Computed values

| Formula | Theory | Remark | Dissociation energy at 0 K [eV] |
|---|---|---|---|
| bond cleavage in gaseous BHFCl⁻ yielding BFCl⁻ and a neutral H atom | ωB97M-V//ωB97X-D3(BJ) | not checked against measurements; the ion is at best metastable | 2.78 |
| gas-phase dissociation GaPhCl2⁺ → GaPhCl + Cl⁺ | ωB97M-V//ωB97X-D3(BJ) | not checked against measurements | 8.11 |